Calculated properties

We ran r2SCAN + T-matrix and Boltzmann transport on Sc on Zn's site in ZnInGaO4 [R3m] (ordered model, charge +1, no free-carrier scattering, 1e20 defects/cm³, averaged over directions) (remark: this method missed its lab check on dopants that give free carriers; the real, disordered material conducts heat much less well) and found that its κ$_L$ (300 K, defect mass perturbation only) is 24.3 W m⁻¹ K⁻¹. When the reaction O-SiCl3* + H → O-SiCl2* + HCl (ligand's removal by a hydrogen atom; following O-H* + SiCl4 → O-SiCl3* + HCl; the grafted Si is bonded to one O of the surface) on α-cristobalite SiO$_2$(101) surface with a single-silanol density of 4.9 nm⁻² (1.63 nm² surface cell) is calculated with r2SCAN+rVV10, the difference in zero-point energy between the transition state and the adsorbed state is 0.02 eV, the zero-point vibrational contribution to the energy of the activated complex, relative to the separated reactants is 0.05 eV, the ZPE correction to the adsorption energy of the unreacted adsorbed state is 0.03 eV and the ZPE correction to the reaction energy, separated reactants → separated products is 0.12 eV.